- α-NaFeO2-type KBiS2: r2SCAN+rVV10 barycentre of the filled part of the S 3p band referenced to the valence band edge Ev -1.62 eV
- SnSeS (C2/m): r2SCAN+rVV10 barycentre of the filled part of the S 3p band referenced to the valence band edge Ev -2.29 eV
- AgAlCr4Te8 (F-43m): r2SCAN+rVV10 barycentre of the filled part of the Te 5s band referenced to the valence band edge Ev -11.41 eV, Te 5p PDOS per atom integrated over occupied states 4.5, barycentre of the filled part of the Te 5p band referenced to the valence band edge Ev -2.96 eV
- monoclinic Cs2Ag2PuTe4 (C2/m): r2SCAN+rVV10 barycentre of the filled part of the Pu 5f band referenced to the valence band edge Ev -1.34 eV, Te 5s PDOS per atom integrated over occupied states 1.7, barycentre of the filled part of the Te 5s band referenced to the valence band edge Ev -10.60 eV, Te 5p PDOS per atom integrated over occupied states 4.7, barycentre of the filled part of the Te 5p band referenced to the valence band edge Ev -1.90 eV
- monoclinic C2H7B7ClIP2 (P2_1/c): r2SCAN+rVV10 barycentre of the filled part of the I 5p band referenced to the valence band edge Ev -1.25 eV, Cl 3p PDOS per atom integrated over occupied states 5.3, barycentre of the filled part of the Cl 3p band referenced to the valence band edge Ev -2.94 eV
- tetragonal Tl4RhSbCl12 (P4/mmm): r2SCAN+rVV10 barycentre of the filled part of the Sb 5s band referenced to the valence band edge Ev -9.63 eV, Sb 5p PDOS per atom integrated over occupied states 2.2, Cl 3p PDOS per atom integrated over occupied states 5.3, barycentre of the filled part of the Cl 3p band referenced to the valence band edge Ev -2.88 eV
- TlAgS3 (Pnma): r2SCAN+rVV10 barycentre of the filled part of the S 3p band referenced to the valence band edge Ev -3.61 eV
- monoclinic KAsSe2 (Cc): r2SCAN+rVV10 barycentre of the filled part of the Se 4p band referenced to the valence band edge Ev -1.77 eV
- monoclinic Rb2LiNpS4 (P2/m): r2SCAN+rVV10 barycentre of the filled part of the S 3p band referenced to the valence band edge Ev -1.87 eV
- triclinic CsTlGeSe2S (P-1): r2SCAN+rVV10 barycentre of the filled part of the Ge 4s band referenced to the valence band edge Ev -9.51 eV, Ge 4p PDOS per atom integrated over occupied states 2.2, Se 4p PDOS per atom integrated over occupied states 4.6, barycentre of the filled part of the Se 4p band referenced to the valence band edge Ev -1.48 eV, S 3p PDOS per atom integrated over occupied states 4.6, barycentre of the filled part of the S 3p band referenced to the valence band edge Ev -2.67 eV
- monoclinic Cs3Ag3Ta2S8 (C2): r2SCAN+rVV10 barycentre of the filled part of the S 3p band referenced to the valence band edge Ev -2.37 eV
- rhombohedral LuCu3S3 (R-3): r2SCAN barycentre of the filled part of the S 3p band referenced to the valence band edge Ev -4.44 eV
- tetragonal SnTe2 (I-42d): r2SCAN+rVV10 barycentre of the filled part of the Te 5p band referenced to the valence band edge Ev -2.22 eV
- Rb2PbHg2Te4 (C2/m): r2SCAN+rVV10 barycentre of the filled part of the Hg 5d band referenced to the valence band edge Ev -6.91 eV, Te 5s PDOS per atom integrated over occupied states 1.9, barycentre of the filled part of the Te 5s band referenced to the valence band edge Ev -10.58 eV, Te 5p PDOS per atom integrated over occupied states 4.8, barycentre of the filled part of the Te 5p band referenced to the valence band edge Ev -1.75 eV
- monoclinic CaCm2Te4 (P2/m): r2SCAN+rVV10 barycentre of the filled part of the Te 5p band referenced to the valence band edge Ev -1.89 eV
- AgP2HS6 (C2/c): r2SCAN barycentre of the filled part of the S 3p band referenced to the valence band edge Ev -2.87 eV
- tetragonal KLaTe4 (P4/nbm): r2SCAN+rVV10 barycentre of the filled part of the Te 5s band referenced to the valence band edge Ev -11.04 eV, Te 5p PDOS per atom integrated over occupied states 4.4, barycentre of the filled part of the Te 5p band referenced to the valence band edge Ev -2.58 eV
- monoclinic KIn3Cl6 (P2_1/c): r2SCAN+rVV10 barycentre of the filled part of the Cl 3p band referenced to the valence band edge Ev -2.70 eV
- monoclinic AgCrZrS4 (P2/m): r2SCAN barycentre of the filled part of the S 3p band referenced to the valence band edge Ev -3.04 eV
- Li3CeSc2Te6 (C2/m): r2SCAN+rVV10 barycentre of the filled part of the Te 5s band referenced to the valence band edge Ev -11.00 eV, Te 5p PDOS per atom integrated over occupied states 4.8, barycentre of the filled part of the Te 5p band referenced to the valence band edge Ev -2.60 eV
- trigonal Ba3U2SnS9 (P-3m1): r2SCAN+rVV10 barycentre of the filled part of the Sn 5s band referenced to the valence band edge Ev -7.26 eV, Sn 5p PDOS per atom integrated over occupied states 1.9, S 3p PDOS per atom integrated over occupied states 4.7, barycentre of the filled part of the S 3p band referenced to the valence band edge Ev -3.15 eV
- HgUBr6 (P-1): r2SCAN+U barycentre of the filled part of the Br 4p band referenced to the valence band edge Ev -1.70 eV
- rhombohedral CdGaAsS (R3m): r2SCAN barycentre of the filled part of the As 4s band referenced to the valence band edge Ev -10.53 eV, As 4p PDOS per atom integrated over occupied states 3.9, barycentre of the filled part of the As 4p band referenced to the valence band edge Ev -2.34 eV, S 3p PDOS per atom integrated over occupied states 5.0, barycentre of the filled part of the S 3p band referenced to the valence band edge Ev -3.00 eV
- LaAuSnTe3 (Cmcm): r2SCAN+rVV10 barycentre of the filled part of the Sn 5s band referenced to the valence band edge Ev -6.36 eV, Sn 5p PDOS per atom integrated over occupied states 1.8, Te 5s PDOS per atom integrated over occupied states 1.8, barycentre of the filled part of the Te 5s band referenced to the valence band edge Ev -11.15 eV, Te 5p PDOS per atom integrated over occupied states 4.4, barycentre of the filled part of the Te 5p band referenced to the valence band edge Ev -2.56 eV